Computed values

AlBNP in P-6m2 (-1.5% uniaxial strain along [11-20]) was studied in DFT-LDA, where its volume per atom equals 13.9 Å^3/atom.

TiWSi4 in Cmmm was studied in DFT (PBEsol), where its average DOS within approximately ±0.2 eV of the Fermi level equals 0.371 states/eV per atom.

Within DFT (PBEsol), HfTiO4 (hafnium titanate) in Pmn2_1 (-1.2% biaxial strain in the (010) plane) is found to have a calculated minimum direct energy gap of 3.563 eV.

Within DFT (PBE), PdSe in P63/mmc is found to have an average DOS within approximately ±0.2 eV of the Fermi level of 0.472 states/eV per atom and a mean carrier speed at the Fermi energy of 4.776 10⁵ m/s.

SnGeBi2Te5 in P1 (P1 order with 56% unlike pairs) was studied in DFT (PBE), where its volume per atom equals 35.3 Å^3/atom.

Within rVV10, VW2MoS8 in P-6m2 is found to have a net magnetization of 0.07 μB per atom.

HfZrO4 (HZO) in R-3m (at 3 GPa) was studied in AM05, where its electron band mass equals 0.81 mₑ.

In3O4Cl in P4/mmm was studied in DFT (PBEsol), where its density ρ equals 5.989 g cm⁻³, its average distance from each atom to its closest neighbor equals 2.278 Å, its cell parameter a equals 3.836 Å, its cell parameter along the c axis equals 8.364 Å and its mean first-shell distance at the In site equals 2.204 Å.

SrCaMn2O6 in Fm-3m was studied in MACE-MPA-0 (machine-learned potential) (remark: not the ground state), where its volume per atom equals 11.3 Å^3/atom.

Within PBE+D3(BJ), TaW2ReSe8 in Pmm2 is found to have an average DOS within approximately ±0.4 eV of the Fermi level of 0.379 states/eV per atom.

Within DFT (PBEsol), LiAsF6 (lithium hexafluoroarsenate) in R-3 is found to have a volume per atom of 12.2 Å^3/atom.

Within vdW-DF-cx, GeSiC2 in P-6m2 (-0.5% uniaxial strain along [0001]) is found to have an electron band mass of 0.38 mₑ.

Within HSE06@PBE, a sheet of GeBiSbS4 is found to have a CBM depth below vacuum of 4.72 eV.

FeCoPtNi in Pmmm was studied in PET-OMat-S (machine-learned potential) (remark: without LO-TO splitting), where its highest phonon wavenumber at q = 0 (without LO–TO splitting) equals 239 cm^-1.

Within HSE06@PBE, a two-dimensional (2D) nanosheet of CaH4ZnO4 is found to have a calculated band gap Eg of 4.68 eV.

Within SCAN, B5P3As2 in R3m (+3% biaxial strain in the (0001) plane) is found to have a volume per atom of 13.1 Å^3/atom.

Within r2SCAN meta-GGA, TiCoAl2 in Fm-3m (on the lattice of FeCoAl2) is found to have an average DOS within approximately ±0.2 eV of the Fermi level of 0.756 states/eV per atom, a mean carrier speed at the Fermi energy of 2.390 10⁵ m/s, a degree of spin polarisation around EF of 73.57 % and a largest local magnetic moment (spin contribution) of 0.695 Bohr magnetons.

Ni2Pt in Immm was studied in PET-OMat-S (machine-learned potential), where its volume per atom equals 12.5 Å^3/atom.

In2TeS in Ima2 was studied in DFT (PBEsol), where its volume per atom equals 27.6 Å^3/atom.

Ba2TiSnO6 in Fm-3m was studied in DFT (PBE), where its softest optical mode frequency at q = 0 (negative if unstable) equals 114.8 cm^-1, its relative permittivity εr (electronic contribution, averaged over directions) equals 5.333, its static refractive index n(0) averaged over directions equals 2.309 and its refractive index difference ne − no equals 0.000.

Within DFT (PBEsol), Cd2PtZn in P4/mmm (remark: doubtful) is found to have a cell parameter a of 3.492 Å.

Within HSE06 hybrid DFT, NaBiZr2O6 in R3 is found to have a calculated band gap Eg of 4.44 eV.

RuCoPtSi6 in I4mm was studied in PET-OMat-S (machine-learned potential), where its stiffness matrix element C44 equals 46.77 GPa.

Fe3Co2Ni7 in Pmm2 was studied in EAM (force field), where its bulk modulus B equals 160 GPa.